α-quartz GeO2 in P3121, Mg on Ge's site, charge +2, spin 2, about C1 symmetry, nucleus: Ge with 4 O at 1.72 to 1.82 Å, 4.24 Å from the atom with the most spin
functional: PBEsol on HSE06 geometries
remark: a lower, rearranged state exists; the ground state is unsure; another electronic state than HSE06's
quadrupole coupling eQVzz/h of ⁷³Ge: -29.1 MHz
net spin on the atom (in its Voronoi cell): -0.007 electrons

C-type O₃Y₂, Ge at the Y position adjacent to the O self-interstitial (Ge(Y)–Oᵢ), charge +2, spin 1/2, on the Y site with 6 O at a mean 2.28 Å, about C1 symmetry, nucleus: Ge with 5 O at 1.80 to 1.97 Å, part of the defect, 3.09 Å from the atom with the most spin
functional: PBEsol on HSE06 geometries
quadrupole coupling eQVzz/h of ⁷³Ge: -29.3 MHz
net spin on the atom (in its Voronoi cell): -0.002 electrons

aluminum nitride AlN, Ge at the Al position adjacent to Y at the Al position (Ge(Al)–Y(Al)), charge 0, spin 1/2, about C1 symmetry, nucleus: Ge with 4 N at 1.91 to 1.96 Å, part of the defect and with the most spin
functional: r²SCAN on HSE06 geometries
remark: this charge is never the stable one; the sign means little, as η is near 1
quadrupole coupling eQVzz/h of ⁷³Ge: 22.8 MHz

hexagonal La₂O₃, Ge at the La position adjacent to a vacancy on the O sublattice (Ge(La)–V(O)), charge 0, spin 1/2, on the O site with 4 La at a mean 2.39 Å, about Cs symmetry, nucleus: Ge with 2 O at 1.91 Å, part of the defect and with the most spin
functional: PBEsol on HSE06 geometries
remark: this charge is never the stable one
quadrupole coupling eQVzz/h of ⁷³Ge: -21.0 MHz
net spin on the atom (in its Voronoi cell): 0.469 electrons